| crystal | symmetry | system | theory | result |
|---|---|---|---|---|
| BaCr6S8 | R-3 | - | r2SCAN | Ba 5p electron count per atom (filled states) 6.0; occupied Ba 5p band center relative to the valence band maximum -13.51 eV; Cr 3d electron count per atom (filled states) 4.8; occupied Cr 3d band center relative to the valence band maximum -2.66 eV; S 3p electron count per atom (filled states) 4.8; occupied S 3p band center relative to the valence band maximum -3.97 eV |
| Hf2V2Rh | I4/mmm | - | r2SCAN | mean net atomic charge of Hf from Bader analysis 1.04 e; mean net atomic charge of V from Bader analysis -0.17 e; mean net atomic charge of Rh from Bader analysis -1.75 e |
| Li4FeTeO6 | C2 | - | r2SCAN+U | V_zz(Fe) 17.3 ×10²¹ V/m²; Fe-site field-gradient asymmetry parameter 0.33; V_zz(Te) -1.16 ×10²¹ V/m²; Te-site field-gradient asymmetry parameter 0.28 |
| K₂LiTiAs₂ | Ibam, no. 72 | - | r2SCAN+rVV10 | V_zz(K) -0.34 ×10²¹ V/m²; K-site field-gradient asymmetry parameter 0.02; unsigned quadrupole coupling constant (QCC) of K 0.490 MHz; highest ν_NQR(K) 0.245 MHz; V_zz(Li) 0.104 ×10²¹ V/m²; Li-site field-gradient asymmetry parameter 0.98 |
| Sr6MgPd | Amm2 | - | r2SCAN | volume per atom 45.3 Å³ per atom |
| Li₂Mn(CO₃)(PO₄) | P2₁/m, no. 11 | - | HSE06 | largest absolute integrated magnetization in any Mn atomic sphere 3.33 μB |
| CaSnWO₆ | P3̄1c, no. 163 | 119Sn Mössbauer effect | r2SCAN | tin isomer shift referenced to SnO₂ or CaSnO₃ 0.12 mm/s; Sn quadrupole splitting -0.27 mm/s; V_zz(Sn) 3.20 ×10²¹ V/m²; Sn-site field-gradient asymmetry parameter 0.00 |
| Ba₂Sr₂La₂Cu₆O₁₃ | Fmm2, no. 42 | - | r2SCAN+U | mean net atomic charge of Ba from Bader analysis 1.55 e; mean net atomic charge of Sr from Bader analysis 1.62 e; mean net atomic charge of La from Bader analysis 2.11 e; mean net atomic charge of Cu from Bader analysis 1.02 e; mean net atomic charge of O from Bader analysis -1.28 e |
| WO(PO₄) | C2/c, no. 15 | - | r2SCAN+U | single-crystal elastic constant C46 -7.2 GPa |
| K₃IrO₃ | P6₃/mmc, no. 194 | - | HSE06 | calculated E_g (direct) 2.57 eV; calculated E_g (with SOC) 2.53 eV; calculated min. direct gap (incl. SOC) 2.53 eV |
| Cs2PbBe2Se4 | C2/m | - | r2SCAN+rVV10 | formation energy relative to the convex hull 53 meV per atom; crystal binding energy relative to isolated atoms 3.60 eV atom⁻¹; volumetric mass density 5.35 g/cc; formation energy with SOC -0.993 eV atom⁻¹ |
| Rb₂GaF₅ | P4/mmm, no. 123 | - | r2SCAN | m_e* in the ab plane 0.57 mₑ; electron effective mass along c 0.59 mₑ |